Formula  Symmetry  Case  Method  Result
(100) monoclinic WP₂ surface  -  7.4 Å film  DFT (PBEsol)  electronic density of states near the Fermi level (within about 0.2 eV) 0.509 states/eV per atom
Co3 Ti1  -  slab model of the (111) surface, about 8 Å thick, with Rh for the outermost Co  r2SCAN meta-GGA  electronic density of states near the Fermi level (within about 0.2 eV) 0.782 states/eV per atom; spin polarization P close to the Fermi level -41.25 %; largest atomic spin magnetic moment 1.442 μB
(112̄0) Co1 Cu1 Ni1 surface  No. 156  6.2 Å film  DFT (PBEsol)  electronic density of states near the Fermi level (within about 0.2 eV) 1.142 states/eV per atom; spin polarization P close to the Fermi level -69.96 %; largest atomic spin magnetic moment 1.837 μB
(100) Nb1 W1 surface  No. 65  8.0 Å film  PW91  electronic density of states near the Fermi level (within about 0.2 eV) 0.992 states/eV per atom
(001) Co1 Ni2 Si6 surface  No. 71  17.0 Å film  DFT (PBE)  electronic density of states near the Fermi level (within about 0.2 eV) 0.164 states/eV per atom
(112̄0) N2 Ta1 V1 surface  No. 187  5.7 Å film  DFT (PBE)  electronic density of states near the Fermi level (within about 0.2 eV) 0.748 states/eV per atom
Co1 La1 Si1  -  slab model of the (100) surface, about 8 Å thick (on the ordered crystal's own axes), with Ga for the outermost Si  DFT (PBEsol)  electronic density of states near the Fermi level (within about 0.2 eV) 0.892 states/eV per atom
(112̄0) hexagonal close-packed Y surface  -  9.0 Å film  DFT-LDA  electronic density of states near the Fermi level (within about 0.2 eV) 1.861 states/eV per atom